With vdW-DF-C09, we obtain for orthorhombic MgCdInBi [Pmmm, No. 47] ([001] axis strained by -2.4%, remaining dimensions unchanged) a density of states within about 0.2 eV of the Fermi level of 0.408 states/eV per atom and a mean Fermi velocity of 9.506 10⁵ m/s.
Calculations on rock salt CdSe with vdW-DF3-opt1 yield a density of states within about 0.2 eV of the Fermi level of 0.337 states/eV per atom and a mean Fermi velocity of 4.206 10⁵ m/s.
Calculations on monoclinic HfNb₄ [C2/m, No. 12] with optB88-vdW yield a density of states within about 0.2 eV of the Fermi level of 1.478 states/eV per atom.
With GGA-PBEsol, we obtain for rhombohedral Hf₂TaCN [R3m, No. 160] (keeping the Hf₂ZrCN lattice) a density of states within about 0.2 eV of the Fermi level of 0.259 states/eV per atom, a Drude plasma energy (mean over directions) of 2.997 eV, a Drude plasma energy (in the basal plane) of 2.723 eV, a Drude plasma energy (along c) of 3.480 eV, a resistivity times mean free path, ρλ (mean over directions) of 24.89 10⁻¹⁶ Ω m² and a resistivity times mean free path, ρλ (in the basal plane) of 29.87 10⁻¹⁶ Ω m².
Calculations on orthorhombic Co₄HfNbSi₄ [Cmmm, No. 65] with r²SCAN yield a density of states within about 0.2 eV of the Fermi level of 0.416 states/eV per atom.
With r²SCAN, we obtain for cubic LiCu₃ [Pm-3m, No. 221] (strained +2.4% in shear between [110] and [001]) a density of states within about 0.2 eV of the Fermi level of 0.330 states/eV per atom, an energy relative to the unstrained cell of 1.240 meV/atom and a shear stress of 1.561 GPa.
With WC, we obtain for orthorhombic Ca₂Ag₃ [Immm, No. 71] a density of states within about 0.2 eV of the Fermi level of 0.460 states/eV per atom.
Calculations on NbGe2 [I4/mmm] (on the lattice of VGe2) with r2SCAN+SOC yield a density of states within about 0.2 eV of the Fermi level of 0.263 states/eV per atom and a mean Fermi velocity of 7.665 10⁵ m/s.
Calculations on orthorhombic MgZnAl [Imma, No. 74] with r²SCAN yield a density of states within about 0.2 eV of the Fermi level of 0.354 states/eV per atom, a Drude plasma energy (mean over directions) of 7.638 eV and a resistivity times mean free path, ρλ (mean over directions) of 9.347 10⁻¹⁶ Ω m².
Calculations on tetragonal BaPt₂BAs [I4mm, No. 107] with HSE yield a density of states within about 0.2 eV of the Fermi level of 0.276 states/eV per atom.
Calculations on cubic Li₂AgIn [F-43m, No. 216] with r²SCAN yield a density of states within about 0.2 eV of the Fermi level of 0.308 states/eV per atom, a mean Fermi velocity of 10.83 10⁵ m/s, a Drude plasma energy (mean over directions) of 7.525 eV and a resistivity times mean free path, ρλ (mean over directions) of 9.798 10⁻¹⁶ Ω m².
Calculations on orthorhombic TiTa₂C₂ [Immm, No. 71] (keeping the HfTa₂C₂ lattice) with r2SCAN+SOC yield a density of states within about 0.2 eV of the Fermi level of 0.354 states/eV per atom.
Calculations on cubic Ag₃AsSe₄ [P-43m, No. 215] with GGA-PBEsol yield a density of states within about 0.2 eV of the Fermi level of 0.484 states/eV per atom, a shear modulus (Hill average) of 10.39 GPa, a Young's modulus (Hill average) of 29.40 GPa, an elastic constant C11 of 65.22 GPa, an elastic constant C12 of 54.25 GPa and an elastic constant C44 of 15.90 GPa.
With rVV10, we obtain for rhombohedral MoS₂ [R-3m, No. 166] a density of states within about 0.2 eV of the Fermi level of 0.465 states/eV per atom and a mean Fermi velocity of 3.604 10⁵ m/s.
With rev-vdW-DF2, we obtain for ReB2-type RuB₂ a density of states within about 0.2 eV of the Fermi level of 0.368 states/eV per atom.
Calculations on hexagonal LaPdGa [P-6m2, No. 187] with HSE yield a density of states within about 0.2 eV of the Fermi level of 0.607 states/eV per atom and a mean Fermi velocity of 5.583 10⁵ m/s.
Calculations on tetragonal Zr₂TaNbGe₂ [P-4m2, No. 115] with revTPSS yield a density of states within about 0.2 eV of the Fermi level of 0.394 states/eV per atom.
Calculations on tetragonal MgIr₂Ga [P4/mmm, No. 123] with r2SCAN+rVV10 yield a density of states within about 0.2 eV of the Fermi level of 0.248 states/eV per atom and a mean Fermi velocity of 9.634 10⁵ m/s.
With MS0, we obtain for trigonal In₃NAs₂ [P3m1, No. 156] a density of states within about 0.2 eV of the Fermi level of 0.113 states/eV per atom.
With r²SCAN, we obtain for Y₂C electride [R-3m, No. 166] a density of states within about 0.2 eV of the Fermi level of 0.775 states/eV per atom and a mean Fermi velocity of 2.354 10⁵ m/s.
With HSE, we obtain for Pd2Si3 [P63/mmc] a density of states within about 0.2 eV of the Fermi level of 0.222 states/eV per atom.
Calculations on tetragonal MoPt₄ [I4/m, No. 87] ((001)-plane biaxial strain: -1%) with WC yield a density of states within about 0.2 eV of the Fermi level of 0.921 states/eV per atom.
Calculations on orthorhombic Zn₂N [Pnnm, No. 58] (keeping the Co₂N lattice) with HSEsol yield a density of states within about 0.2 eV of the Fermi level of 0.256 states/eV per atom.
With GGA-PBEsol, we obtain for orthorhombic BaPdPt₂O₆ [Cmmm, No. 65] a density of states within about 0.2 eV of the Fermi level of 0.276 states/eV per atom, a shear modulus (Hill average) of 51.54 GPa, a Young's modulus (Hill average) of 141.3 GPa, a Poisson's ratio (Hill average) of 0.371, a longitudinal speed of sound in a polycrystal of 5.137 km/s and a transverse speed of sound in a polycrystal of 2.328 km/s.